[detailed balance with unit sticking on r2SCAN+rVV10//rev-vdW-DF2] SiCl(CH3)3 on the (111) surface of copper (remark: the same calculation in rev-vdW-DF2 missed its lab check on binding energies): log10 of the rate constant for desorption in s⁻¹ at 200 °C = 9.9, log10 of the rate constant for desorption in s⁻¹ at 300 °C = 10.8, log10 of the rate constant for desorption in s⁻¹ at 400 °C = 11.5
[detailed balance with unit sticking on optB88-vdW//rev-vdW-DF2] SiCl3CH3/MoSi2(10-11) (hexagonal phase, Si termination) (remark: the same calculation in rev-vdW-DF2 missed its lab check on binding energies): log10 of the rate constant for desorption in s⁻¹ at 200 °C = 10.5, log10 of the rate constant for desorption in s⁻¹ at 300 °C = 11.4, log10 of the rate constant for desorption in s⁻¹ at 400 °C = 12.0
[detailed balance with unit sticking on optB88-vdW//rev-vdW-DF2] SiHF3 on the (0001) surface of ruthenium (remark: the same calculation in rev-vdW-DF2 missed its lab check on binding energies): log10 of the rate constant for desorption in s⁻¹ at 200 °C = 12.5, log10 of the rate constant for desorption in s⁻¹ at 300 °C = 12.8, log10 of the rate constant for desorption in s⁻¹ at 400 °C = 13.0
[detailed balance with unit sticking on optB88-vdW//rev-vdW-DF2] iPr-dad adsorbed on Ni-terminated δ-Ni2Si(100) (axes b < a < c), iPr-dad: 1,4-diisopropyl-1,4-diazabutadiene (remark: the same calculation in rev-vdW-DF2 missed its lab check on binding energies): log10 of the rate constant for desorption in s⁻¹ at 200 °C = -7.4, log10 of the rate constant for desorption in s⁻¹ at 300 °C = -2.7, log10 of the rate constant for desorption in s⁻¹ at 400 °C = 0.6
[detailed balance with unit sticking on RPBE//rev-vdW-DF2] CH3NH2(ads) on RuAl(100) with Al termination (remark: the same calculation in rev-vdW-DF2 missed its lab check on binding energies; the program warned about an electronic state): log10 of the rate constant for desorption in s⁻¹ at 200 °C = 10.9, log10 of the rate constant for desorption in s⁻¹ at 300 °C = 11.8, log10 of the rate constant for desorption in s⁻¹ at 400 °C = 12.5
[detailed balance with unit sticking on optB88-vdW//rev-vdW-DF2] HCHO on the (321) surface of molybdenum (remark: the same calculation in rev-vdW-DF2 missed its lab check on binding energies): log10 of the rate constant for desorption in s⁻¹ at 200 °C = -8.5, log10 of the rate constant for desorption in s⁻¹ at 300 °C = -4.0, log10 of the rate constant for desorption in s⁻¹ at 400 °C = -0.9
[detailed balance with unit sticking on r2SCAN+rVV10//rev-vdW-DF2] CH3CH2CH2CH3 on the (111) surface of rhodium (remark: the same calculation in rev-vdW-DF2 missed its lab check on binding energies; the slab's lower magnetic state isn't used): log10 of the rate constant for desorption in s⁻¹ at 200 °C = 7.8, log10 of the rate constant for desorption in s⁻¹ at 300 °C = 9.1, log10 of the rate constant for desorption in s⁻¹ at 400 °C = 10.0
[detailed balance with unit sticking on optB88-vdW//rev-vdW-DF2] SiF3CH3(ads) on Mo3Si(110) with Si termination (remark: the same calculation in rev-vdW-DF2 missed its lab check on binding energies): log10 of the rate constant for desorption in s⁻¹ at 200 °C = 11.7, log10 of the rate constant for desorption in s⁻¹ at 300 °C = 12.3, log10 of the rate constant for desorption in s⁻¹ at 400 °C = 12.6